Calculated properties

| Crystal | Symmetry | Case | Theory | Remark | net magnetic moment of the simulation cell (spin only) [μB] | max. atomic spin moment ms [μB] |
|---|---|---|---|---|---|---|
| CdCr2S4 | I41/amd | Ga substituting for Cd, 1 in 4 | DFT-PBEsol | doubtful: the moment doesn't fit the electron count, so bands are partly filled on this k-mesh | 23.11 | 2.663 |
| Zn2SnGeO6 | R3 | neutral Ge vacancy, 40-atom cell | DFT-PBEsol | - | 4.001 | 0.304 |
| GaAlAs2 | P3m1 | V_As⁰ defect (site 4 of 6), 48-atom supercell | DFT-PBEsol | doubtful: the moment doesn't fit the electron count, so bands are partly filled on this k-mesh | 0.778 | 0.049 |
| Cd5S2SeTe2 | Cm | Cl_S defect (site 2 of 2), 1 out of 6 | r²SCAN+D3(BJ)-ATM | doubtful: the moment doesn't fit the electron count, so bands are partly filled on this k-mesh | 0.559 | 0.029 |
| AlN | - | V_N⁰ defect, 36-atom supercell | DFT-PBE | - | 1 | 0.022 |
| Cd2ZnS3 | P3m1 | P_S defect (site 6 of 6), dopant: P, 5.56% | DFT (LDA) | doubtful: the moment doesn't fit the electron count, so bands are partly filled on this k-mesh | 0.552 | 0.272 |
| H2MnO2 | C2/m | Bi_Mn defect, 1 out of 6 | LDA+U | doubtful: the moment doesn't fit the electron count, so bands are partly filled on this k-mesh | 4.46 | 4.620 |
| In3GaSe3S | P3m1 | Hg_Ga defect, 1 out of 4 | r²SCAN+D3(BJ) | doubtful: the moment doesn't fit the electron count, so bands are partly filled on this k-mesh | 0.556 | 0.036 |